DFT results

With revTPSS, we obtain for Si7C (space group Pm) (at a pressure of 10 GPa) a DOS within ~0.2 eV of E_F of 0.110 states/eV per atom.
Calculations on Hf3TaAl2C2 (space group P-3m1) with r2SCAN yield a DOS within ~0.4 eV of E_F of 0.303 states/eV per atom.
With PBEsol+SOC, we obtain for CrGaB2O6 (space group R-3) a largest atomic spin magnetic moment of 2.803 μ_B and a maximum absolute local orbital moment of 0.031 μ_B.
With PBE0-1/3, we obtain for H4CoO2F2 (space group C2/m) a magnetic moment per atom of 0.33 μB per atom.